We ran HSE06 on Gd3Sc2Al3O12 in Ia-3d and found that its computed E_gap is 5.9 eV.

When O₄₈Sn₁₆TeTi₇ in Cmmm is calculated with HSEsol, the computed E_gap is 1.8 eV.

When SrMgCdP2 in P21/m is calculated with HSE06 with spin-orbit coupling, the computed E_gap is 1.9 eV.

When LaScSe₃ in Pnma is calculated with HSE06, the computed E_gap is 2.2 eV.

When FLiOSr in Pnma is calculated with HSE06, the computed E_gap is 5.7 eV.

We ran HSE06 on Ag₈As₈EuO₃₂Sr₇ in Cm and found that its computed E_gap is 0.1 eV.

We ran r²SCAN on K₃NaO₆Sn₂ in C2/m and found that its computed E_gap is 3.4 eV.

When LaAsN2 in P21/c is calculated with HSE06, the computed E_gap is 1.7 eV.